At the r2SCAN+rVV10 level, a shorted metal-ferroelectric-metal structure of Pca2_1 Hf0.5Zr0.5O2(111) with Ru(0001) as top and bottom electrodes (film 6 cation planes thick, ordered alloying, hcp Ru at the film's in-plane lattice constant, sharp monodomain, cubic fluorite reference for P, Mo monolayer substituting the top electrode's film-side first plane, polarization pointing from the bottom interface toward the top) (remark: not checked against measurements) shows an out-of-plane polarization in the film's middle as a share of the bulk's of 84 %.

According to r2SCAN+rVV10, a shorted metal/Ga0.67Sc0.33N/metal structure ((0001)-oriented wurtzite film, Zr(0001) electrodes) (single-domain film of 8 cation layers, zigzag-chain ordering of the minority cation, hcp Zr coherently strained to the film) (remark: not checked against measurements; an interface reacted) has an out-of-plane polarization in the film's middle as a share of the bulk's of 103 %.

At the r2SCAN+rVV10 level, an MFM capacitor of tetragonal (P4mm) KNbO3 (001) with its Ni-terminated NiAl(001) top and bottom electrodes shorted (film 16 cation planes thick, bottom/top terminal layers NbO2/KO, CsCl-type NiAl electrodes adopting the film's in-plane lattice parameter, abrupt, single-domain, polarization directed toward the upper interface) (remark: not checked against measurements; carriers spilled into the film in r2SCAN+rVV10, so barriers and fields reflect a pinned band edge, not the interface) shows an out-of-plane polarization in the film's middle as a share of the bulk's of 95 %.

According to r2SCAN+rVV10, a wurtzite Al0.67Sc0.33N(0001) film sandwiched between Ti-terminated TiN(111) electrodes under short-circuit conditions (8 ML (cation planes), minority cation in zigzag chains, rocksalt TiN strained in-plane to the film, sharp interfaces, single domain, interfacial metal layer of the top electrode replaced by Nb, P pointing toward the top interface) (remark: not checked against measurements; the electrode is strained by up to 5.6%) has an out-of-plane polarization in the film's middle as a share of the bulk's of 105 %.

According to r2SCAN+rVV10, a T-phase (P4mm) BaTiO3 (001) layer between two grounded Cr (001) contacts (16 cation planes thick, ending in TiO2 below and BaO above, bcc Cr strained to fit the film, abrupt single-domain model, polarized away from the top interface) (remark: not checked against measurements; carriers spilled into the film in r2SCAN+rVV10, so barriers and fields reflect a pinned band edge, not the interface) has an out-of-plane polarization in the film's middle as a share of the bulk's of 107 %.

At the r2SCAN+rVV10 level, a ferroelectric Pca2_1 Hf0.5Zr0.5O2(001) film sandwiched between Ti-terminated TiN(111) electrodes under short-circuit conditions (8 cation planes thick, ordered alloy, rock-salt TiN strained to fit the film, abrupt single-domain model, polarization counted from cubic fluorite, with 1/2 O added and 1/2 H added for each outermost cation at its top interface, polarized toward the top interface) (remark: not checked against measurements) shows an out-of-plane polarization in the film's middle as a share of the bulk's of 101 %.

According to r2SCAN+rVV10, ferroelectric orthorhombic (Pca2_1) Hf0.5Zr0.5O2(111) sandwiched between short-circuited Rh(111) electrodes (6 cation planes thick, ordered alloy, fcc Rh strained to fit the film, abrupt single-domain model, polarization counted from cubic fluorite, with 1/2 O removed for each outermost cation at its top interface, polarized toward the top interface) (remark: not checked against measurements) has an out-of-plane polarization in the film's middle as a share of the bulk's of 96 %.

According to r2SCAN+rVV10, a shorted capacitor with a tetragonal PbTiO3 (001) ferroelectric layer (P4mm) on SrRuO3(001) and under SrVO3(001), each electrode SrO-terminated at the film (17 cation planes thick, ending in TiO2, cubic perovskite SrRuO3 and cubic perovskite SrVO3 strained to fit the film, abrupt single-domain model, polarized away from the top interface) (remark: not checked against measurements; carriers spilled into the film in r2SCAN+rVV10, so barriers and fields reflect a pinned band edge, not the interface) has an out-of-plane polarization in the film's middle as a share of the bulk's of 68 %.

According to r2SCAN+rVV10, a shorted capacitor of polar (Pca21) ZrO2 (001) between Mo(110) electrodes (8 cation planes thick, bcc Mo strained to fit the film, abrupt single-domain model, polarization counted from cubic fluorite, with 1 O removed for each outermost cation at its top interface, polarized toward the top interface) (remark: not checked against measurements) has an out-of-plane polarization in the film's middle as a share of the bulk's of 78 %.